Simulation summary

| Formula | Symmetry | Method | Density of electronic states at εF [per eV per atom] |
|---|---|---|---|
| U3Bi4 | I-43d | r2SCAN+rVV10 | 0.78 |
| GeIrS4 | C2/m | r2SCAN+rVV10 | 0.79 |
| Ba2Ni2Si | R-3m | r2SCAN+rVV10 | 0.57 |
| Ta2Be17 | R-3m | DFT (r2SCAN) | 0.19 |
| YAg2Zn10 | Fmmm | DFT (r2SCAN) | 0.36 |
| MoInSn | Fddd | DFT (r2SCAN) | 0.48 |
| Au5Ge | C2 | DFT (r2SCAN) | 0.27 |
| Bi4As3S | Pm | r2SCAN+rVV10 | 0.37 |
| Mn3Pt | P-4m2 | DFT (r2SCAN) | 0.59 |
| Mg8PtCu2 | C2/m | DFT (r2SCAN) | 0.32 |
| L12 YbAl3 | - | DFT (r2SCAN) | 0.46 |
| Y3GaOS | P21/m | DFT (r2SCAN) | 0.32 |